DFT results

Crystal & System & Functional & Remark & Result \\
\hline
perovskite SrTiO$_3$ with 2 Y substituting for Ti and 1 O vacancy per 4 formula units & min-energy config. found, stress = 0, SG Pm, axes a$_{pc}$ ≤ b$_{pc}$ ≤ c$_{pc}$ & PBEsol on r2SCAN+rVV10 geometries & not checked against measurements & average yttrium Born charge along a 4.44 e; mean Y BEC along b 4.36 e; average Born effective charge of Y along the c axis 4.19 e; average oxygen Born charge along a -2.60 e; mean O BEC along b -2.69 e; average Born effective charge of O along the c axis -2.33 e \\
perovskite YAlO3 & stress-free, space group Pnma, pseudocubic axes a ≤ b ≤ c & PBEsol on r2SCAN+rVV10 geometries & not checked against measurements & average yttrium Born charge along a 3.76 e; mean Y BEC along b 3.97 e; average Born effective charge of Y along the c axis 3.97 e; average aluminum Born charge along a 2.93 e; mean Al BEC along b 2.93 e; average Born effective charge of Al along the c axis 2.93 e \\
anatase TiO2 with 1 Y for Ti and 1 interstitial Li in 8 formula units & lowest arrangement found, stress-free, space group P1, the ideal anatase cell's axes a ≤ b & PBEsol on r2SCAN+rVV10 geometries & not checked against measurements; functionals give different space groups & average yttrium Born charge along a 3.84 e; mean Y BEC along b 4.03 e; average Born effective charge of Y along the c axis 4.31 e; average titanium Born charge along a 6.22 e; mean Ti BEC along b 6.17 e; average Born effective charge of Ti along the c axis 5.35 e \\
(Y, Ta) co-doped SrTiO$_3$ perovskite (1 Y and 1 Ta on Ti sites per 4 f.u.) & lowest-energy configuration found, zero stress, space group P1, pseudocubic axes with a ≤ b ≤ c & PBEsol on r2SCAN+rVV10 geometries & not checked against measurements & average yttrium Born charge along a 4.85 e; mean Y BEC along b 4.52 e; average Born effective charge of Y along the c axis 4.51 e; average tantalum Born charge along a 7.53 e; mean Ta BEC along b 6.68 e; average Born effective charge of Ta along the c axis 6.70 e \\